Computed values

| crystal | symmetry | case | functional | remark | result |
|---|---|---|---|---|---|
| oxygen vacancy in amorphous In–Ga–O (In:Ga = 1:2) | - | independent structural model 4 with 180 atoms | HSE06 (relaxed in HSE06) + transition-state theory with r2SCAN prefactors | a learned potential made the glass; not checked against measurements; corrected for the glass's own relaxation | log10 of the defect diffusion coefficient in cm²/s at 100 °C, with the Fermi level at the CBM and trapping at charge 0 -17.9; log10 of the defect diffusion coefficient in cm²/s at 200 °C, with the Fermi level at the CBM and trapping at charge 0 -14.4; log10 of the defect diffusion coefficient in cm²/s at 300 °C, with the Fermi level at the CBM and trapping at charge 0 -12.2; log10 of the defect diffusion coefficient in cm²/s at 400 °C, with the Fermi level at the CBM and trapping at charge 0 -10.6 |
| reaction Ta(N(CH<sub>3</sub>)<sub>2</sub>)5(g) + SiH<sub>4</sub>(g) → Ta(N(CH<sub>3</sub>)<sub>2</sub>)4(SiH<sub>3</sub>)(g) + HN(CH<sub>3</sub>)<sub>2</sub>(g) | - | - | PW6B95-D3(BJ)//ωB97X-D3(BJ) | not checked against measurements | Δ‡H at 298 K (singlet PES, referenced to separated reactants) 113.8 kJ mol⁻¹ |
| amorphous Ta<sub>36</sub>Si<sub>14</sub>N<sub>50</sub> with one Ta atom replaced by Mg | - | site average | r2SCAN | not checked against measurements; a learned potential made the glass; only 1 site gave a value | E<sub>f</sub> of the substitutional defect relative to bulk Mg and bulk Ta -0.22 eV |
| BaAl<sub>2</sub> | #227 | r2SCAN lattice parameters and atomic positions | r2SCAN + Boltzmann transport with a constant mean free path | not checked against measurements | three-axis average of the transverse orbital MR at a field-mean free path product of 100 T nm 1.3 %; three-axis average of the transverse orbital MR at a field-mean free path product of 1000 T nm 41 %; orbital Δρ/ρ (B ∥ I, three-axis average, Bℓ = 100 T nm) 0.47 %; orbital Δρ/ρ (B ∥ I, three-axis average, Bℓ = 1000 T nm) 7.6 % |
| reaction Mo((CH3)3CN)2* → Mo(CH3C(CH2)(CH3)N)((CH3)3CN)* + H* on Si-terminated Mo3Si(110) | - | - | RPBE//rev-vdW-DF2 | this method puts whole depositions too far uphill | reaction energy for separately adsorbed reactants and products 0.77 eV |
| gaseous AlMe2(OPh) | - | name: dimethyl(phenoxo)aluminium | ωB97M-V//ωB97X-D3(BJ) | - | C 2p character of the orbital vacated on vertical ionization 80 %; O 2p character of the orbital vacated on vertical ionization 18 %; RMS radius of the orbital vacated by vertical ionization 2.0 Å |
| slab model of the tetragonal Hf<sub>0.5</sub>Zr<sub>0.5</sub>O<sub>2</sub> (110) surface (P42/nmc, free-standing, 4 cation layers) | - | indexed on a 3.6 × 3.6 × 5.2 Å cell, Hf and Zr in alternate planes, in-plane lattice relaxed, with areas as cut, bare, held to its symmetry | r2SCAN+rVV10 | not checked against measurements | E<sub>rel</sub> of the parent crystal (reference: bulk monoclinic P21/c) 94.9 meV per cation |
| InF<sub>3</sub>(01-12) facet | - | reaction InBr2* + F* → In vacancy + InFBr2(g) at a top In atom (originally bonded to 6 F), lateral cell area of 1.17 nm² | ωB97M-V//r2SCAN+rVV10 | not checked against measurements; a state may be metastable | desorption energy (E<sub>des</sub>) of the etch product 3.72 eV |
| clean tungsten (110) surface | - | reaction Ru(EtCp)2 → Ru(EtCp)* + EtCp* (Ru(EtCp)2 = bis(ethylcyclopentadienyl)ruthenium) at a full inhibitor layer of trimethoxy(propyl)silane (bound by Si(nPr)(OMe)3 → SiC5H13O2* + CH2O* + ½ H2; 2.0 per nm²), lateral cell area: 1.48 nm² | r2SCAN+rVV10 | not checked against measurements; a structure isn't fully relaxed; from a constrained structure, not a true saddle; includes a rearrangement of the surface; the inhibitors move aside, over an unknown barrier | saddle-point energy relative to the isolated reactants 3.40 eV; E<sub>TS</sub> − E<sub>IS</sub>, with the adsorbed state as initial state (IS) 4.43 eV; E<sub>TS</sub>(inhibited) − E<sub>TS</sub>(uninhibited), each at its best site 6.82 eV |
| a-InGaZnO (In:Ga:Zn = 3:1:2) | - | Zn atom (bonded to 5 O; 2.29 Å from the defect) at interstitial H (charge +1; as a hydroxyl; nearest metals Zn at 2.3 Å, Zn at 2.3 Å, Zn at 2.5 Å, In at 2.6 Å and In at 2.7 Å) | HSE06 on r2SCAN geometries | such values missed their lab check; a learned potential made the glass | QCC C_Q for Zn-67 -14.0 MHz |
| attack of aqueous HF that severs the Zn–O bond of Zn(OH)(H<sub>2</sub>O)<sub>2</sub>–OZn(OH)(H<sub>2</sub>O)<sub>2</sub> (a molecular model of indium, gallium, zinc or tin oxides such as IGZO or ITO) | - | 3 additional explicit waters, etchant concentration 1 mol/L, via initial coordination of the entering group to the metal | ωB97M-V/SMD//B3LYP-D4 | this method missed its lab check; the metal has fewer neighbors than in many solids, so may react far more easily than its film; the metal may hold too few waters; ωB97M-V's barriers on metals are below measured ones; forms with a further bridge, which can be much lower, were left out | gas-phase electronic component of the free-energy barrier at 25 °C 40.6 kJ mol⁻¹; continuum solvation correction ΔΔG_solv to the free-energy barrier at 25 °C -6.8 kJ mol⁻¹; ZPE contribution to ΔG‡ at 25 °C -3.9 kJ mol⁻¹; thermal enthalpy term ΔH‡_therm of the Gibbs energy of activation at 25 °C -0.6 kJ mol⁻¹; −TΔS‡ at 25 °C 1.6 kJ mol⁻¹ |
| bare Ru(0001) versus amorphous SiO2 with 4.1 OH per nm² | - | initial uptake of bis(ethylcyclopentadienyl)ruthenium after the inhibitor butanoic acid (100 Pa; a layer with a one-molecule gap in each cell wherever it stays), precursor at 10 Pa | transition-state theory on rev-vdW-DF2//r2SCAN+rVV10 (no better than guessing on published processes) | this method missed its lab check on sticking probabilities; first steps on ideal surfaces, not a film's selectivity; one patch of a glass that a learned potential made; the slab has a lower form; this approach missed its lab check on selectivity; uptake on Ru(0001) is rough; uptake on SiO2 is rough | log10 of the Ru(0001)/SiO<sub>2</sub> uptake rate ratio at 150 °C -3.9 |